DFT results

reaction C₂H₅I(g) + e⁻ → CH₂I⁻(g) + CH₃(g), parent molecule: iodoethane by r2SCAN-D4//ωB97X-D3(BJ) (remark: not checked against measurements) -> thermodynamic threshold (T = 0 K) 2.50 eV
the reaction CH3NCN* → CH3N* + CN* on Si-terminated CoSi2(111) by harmonic transition-state theory on r2SCAN+rVV10//rev-vdW-DF2 (remark: the same calculation in rev-vdW-DF2 missed its lab check on barriers) -> log10(kf/s⁻¹) at 200 °C 2.5, log10(kf/s⁻¹) at 300 °C 4.2, log10(kf/s⁻¹) at 400 °C 5.4, log10(k_rev/s⁻¹) at 300 °C, per site at unit coverages 7.6
cyclo[C(C(CH₃)₂)CHCHC(CH₃)CHCH]_ad → cyclo[C(C(CH₂)(CH₃))CHCHC(CH₃)CHCH]_ad + H_ad on the (0001) surface of Ru by optB88-vdW//rev-vdW-DF2 (remark: the same calculation in rev-vdW-DF2 missed its lab check) -> activation barrier relative to the adsorbed reactant 0.73 eV
gas-phase ion-pair formation e⁻ + RhMe(CO)2 → Rh(CO)2⁺ + CH3⁻ + e⁻ by CCSD(T)//ωB97X-D3(BJ) (remark: not checked against measurements; a ground state's spin is unsure) -> thermodynamic threshold (T = 0 K) 10.09 eV
amorphous Si3N4 with 4.3 NH2 and 4.3 NH per nm², bis(ethylcyclopentadienyl)ruthenium adsorbed on a full inhibitor layer of HCOOH (bound by HCOOH + NH2* → CHO2* + NH3; 4.3 per nm²), 1.16 nm² cell by transition-state theory on rev-vdW-DF2//r2SCAN+rVV10 (remark: not checked against measurements; one patch of a glass that a learned potential made; the slab has a lower form; with estimated vibrations) -> Arrhenius activation energy of molecular desorption at 250 °C 0.87 eV, log10 of the rate coefficient for molecular desorption in s⁻¹ at 150 °C 7.9, log10 of the rate coefficient for molecular desorption in s⁻¹ at 250 °C 9.9, log10 of the rate coefficient for molecular desorption in s⁻¹ at 350 °C 11.2
hydrogen at the coincidence-lattice interface of molybdenum (110) with the nitrogen-terminated (111) face of TiN, 0.98 nm² of interface per solute atom, surface cell ratio 14:13, relative rotation 0.8°, residual TiN strain 0.2% / -2.7% by RPBE (remark: not checked against measurements; an idealized interface, with no sites tried inside the TiN) -> ΔE_seg for the lowest-energy segregation site, bulk Mo interstitial reference (negative = attractive) -0.69 eV
a-WO₃ with 4.1 OH/nm² (W native oxide model), reaction Ru(dmbd)(CO)3 → Ru(dmbd)(CO)2* + CO (Ru(dmbd)(CO)3 = tricarbonyl(2,3-dimethylbutadiene)ruthenium), 1.46 nm² supercell, gas pressure 10 Pa by transition-state theory on rev-vdW-DF2//r2SCAN+rVV10 (remark: this method missed its lab check on sticking probabilities; a lower path may exist; one patch of a glass that a learned potential made) -> Arrhenius activation energy of the surface reaction starting from the adsorbed state at 250 °C 1.60 eV, lg(k/s⁻¹) for the reaction starting from the adsorbed state, 250 °C -2.0, log10(k_−1/s⁻¹) for the reverse step at 250 °C 11.6, log10 of the fraction of impinging molecules that react at 250 °C -14.6
amorphous HfO2 with 6.7 OH per nm², bis(ethylcyclopentadienyl)ruthenium adsorbed on a full inhibitor layer of aniline (bound by aniline + OH* → C6H6N* + H2O; 4.2 per nm²), 1.19 nm² cell by transition-state theory on optB88-vdW//r2SCAN+rVV10 (remark: not checked against measurements; one patch of a glass that a learned potential made; with estimated vibrations) -> Arrhenius activation energy of molecular desorption at 250 °C 0.89 eV, log10 of the rate coefficient for molecular desorption in s⁻¹ at 150 °C 7.6, log10 of the rate coefficient for molecular desorption in s⁻¹ at 250 °C 9.6, log10 of the rate coefficient for molecular desorption in s⁻¹ at 350 °C 11.0
beta-gallium oxide, Ga-site Ag (Ag_Ga), Ga site type: 6 × O at mean 2.00 Å, spin polarization 1 μB at q = -1 and 0 μB at q = -2 by HISS (remark: such barriers missed their lab check, and real ones can be far lower) -> ΔEb for electron capture, q = -1 (classical, from potential energy curves along the configuration coordinate) 0.00 eV, Marcus barrier for electron capture in charge state -1 0.00 eV
first intermediate species in the mechanism by which HF₂⁻ splits the Si–Ge linkage of SiH₂(OH)–Ge(GeH₃)₃ (a molecular cluster model of SiGe) in water, 3 further explicit waters, etchant at 1 mol/L, associative path; at this point: adduct by B3LYP-D4/C-PCM -> silicon–germanium separation along the bond to the leaving group 2.417 Å, silicon–fluorine distance in the new bond 1.829 Å, bond angle between the newly attached and departing groups 89 deg
the aqueous cleavage of the Si-H bond of Si(BH3⁻)(SiH3)(OH)-H (a cluster model of silicon with boron) by HF, 3 further explicit waters, etchant at 1 mol/L, associative path by ωB97M-V/SMD//B3LYP-D4 (remark: this method missed its lab check) -> free energy of the pre-reaction complex with respect to the isolated reactants at 25 °C 21.8 kJ mol⁻¹, Gibbs free energy of the first transition state (Si-F bond formation and H transfer) relative to the separated reactants at 25 °C 89.8 kJ mol⁻¹, Gibbs free energy of the intermediate (adduct) relative to the separated reactants at 25 °C 85.8 kJ mol⁻¹, free energy of the second transition state (Si–H bond breaking with 3 hydrogen transfers) with respect to the isolated reactants at 25 °C 109.4 kJ mol⁻¹, ΔG of the product complex vs. separated reactants (25 °C) -81.0 kJ mol⁻¹
CH₃-terminated amorphous SiO₂ (4.1 Si-CH₃ nm⁻²), surface Si atom (bonded to 4 O; 2.2 Å below the adsorbate-free surface's top heavy atom) beside reacted RuO4 (turned into CH3O4Ru (with CH3 from the slab, on Si)), at a coverage of 0.69/nm² by r2SCAN ΔSCF on r2SCAN+rVV10 geometries (remark: its lab check passed, but had no case like this; one small patch, and a learned potential made the glass; other products may be lower) -> Si 2p3/2 core ionization energy (relative to the vacuum level of the surface with no adsorbate, calibrated using one experimental peak) 108.03 eV, XPS chemical shift of Si 2p3/2 from the substrate component -0.06 eV, Si 2p3/2 initial-state shift vs. the substrate line -0.16 eV, ΔBE_final(Si 2p3/2) vs. substrate peak 0.10 eV
adsorbate-free Si(001)-(2×1), reaction AsH3(g) → AsH2* + H* (dissociative adsorption) at neighbouring atoms of two dimers in one row (bare Si and bare Si), slab model with a 2.36 nm² lateral cell by HSE06-D3(BJ)//r2SCAN+rVV10 (remark: not checked against measurements; a state with two lone dangling bonds may have a lower, spin-polarized form) -> energy of the product relative to the separated reactants -2.42 eV
a-In-Ga-Zn-O (In:Ga:Zn = 2:3:1) containing an H_i defect by HSE06 (remark: a learned potential made the glass; not checked against measurements; some of its traps are shallow in r2SCAN, and may ionise in a larger cell) -> σ[E(OH + 2 adjacent trapped e⁻) − E(hydride)] across sites for q = -1 0.39 eV
tetragonal (P42/nmc) Hf0.5Zr0.5O2 with Ca on 6.25% of the cation sites and compensating vacancies on 3.12% of the O sites, clamped to the polar phase's (001) plane at 0% biaxial strain, in its own lowest orientation, one quasi-random Hf15Zr15Ca2O62 cell by r2SCAN+rVV10 (remark: the tetragonal cell is distorted, and is tetragonal only on average) -> ECN of O 3.4, average bond distance of O to its bonded neighbors 2.146 Å
Zr2Si in I4/mcm, randomly placed Si vacancies, 6.2 per 100 lattice sites, or 19% of the Si sites by GGA-PBEsol -> RMS atomic displacement from lattice sites 0.05 Å, largest principal strain against the perfect crystal at equal volume (in any cell, uncertain by up to 2 points) 1.6 %
wurtzite GaN with Zn on 6.25% of the cation sites and Mo on 2.08% of the cation sites, stress-free, one quasi-random Ga44Zn3MoN48 cell by HSE06 (remark: the same calculation in r2SCAN+rVV10 missed its lab check) -> high-frequency dielectric constant perpendicular to the c axis 5.28, electronic dielectric constant along [0001] 5.46
hydroxylated (0001) surface of α-Al₂O₃ with a bridging OH density of 15.3 nm⁻², C atom (in C8H11O2Si; bonded to H and 2 C; one of 5 alike) of the adsorbed product of the step O-H* + SiPh(OMe)3 → O-SiPh(OMe)2* + MeOH, at a coverage of 0.73/nm² by PBEsol ΔSCF on r2SCAN+rVV10 geometries (remark: not checked against measurements; the product may have lower forms) -> core-level C 1s binding-energy shift (relative to C bonded to H and 2 C in gaseous SiPh(OMe)3, 1.39 and 1.40 Å from its heavy neighbours) -0.74 eV
amorphous multicomponent oxide with In, Ga and Zn cations in a mole ratio of 10:1:1, In atom (neighbours O at 2.13, 2.19, 2.20, 2.23 and 2.26 Å; H at 1.92 Å; nearest metal In at 3.22 Å; 1.92 Å from the defect) at an O vacancy holding one H (charge +1; as H on metal; the missing O was bonded to 2 In, 1 Ga and 1 Zn; nearest metals In at 2.1 Å, Zn at 2.2 Å, In at 2.2 Å, Ga at 2.4 Å and In at 3.6 Å) by HSE06 on r2SCAN geometries (remark: such values missed their lab check, which had only other elements; a learned potential made the glass) -> C_Q (e²qQ/h) of ¹¹⁵In 134 MHz, asymmetry parameter η of the electric field gradient tensor 0.67
gaseous BClBr2⁺, doublet, cation of: dibromochloroborane by ωB97X-D3(BJ) -> B–Cl distance 1.665 Å, B–Br distance (center to ligand) 1.916 Å, θ_Br-B-Br 96 deg, angle subtended at B by Br and Cl 132 deg
Mo(110) with one threefold-site O atom per two top-layer Mo atoms (2×1 periodicity), C atom (bonded to 3 H and N; one of 4 alike) of intact adsorbed SiMe2(NMe2)2, at a coverage of 0.89/nm² by r2SCAN on r2SCAN+rVV10 geometries -> ground-state Bader charge of C 0.29 e, Q_Bader of C (final state, incl. core-hole charge) -0.80 e, screening electrons gained by the adsorbate with the core hole (Bader count, which overstates charge transfer) 0.36, spread of initial-state C 1s binding-energy shifts over like sites (maximum minus minimum) 0.23 eV
gas-phase negative-ion formation process SnH + e⁻ → H + Sn⁻ by r2SCAN-D4//ωB97X-D3(BJ) (remark: not checked against measurements) -> thermodynamic threshold (T = 0 K) 1.17 eV
Pd₃In in Pm-3m, #221 by r2SCAN with spin–orbit coupling + Boltzmann transport (remark: the same calculation in r2SCAN missed its lab check) -> carrier mean free path of the electrons at 295 K, as the ρλ product over the electron-phonon resistivity 9.54 nm, current-weighted mean electron scattering length λ_mfp at 295 K 12.2 nm
the gas-phase dissociative ionization e⁻ + GeH2(OH)2 → GeH(OH)2 + H⁺ + 2 e⁻ by PBE0-D3(BJ)//ωB97X-D3(BJ) (remark: not checked against measurements) -> thermodynamic threshold (T = 0 K) 16.99 eV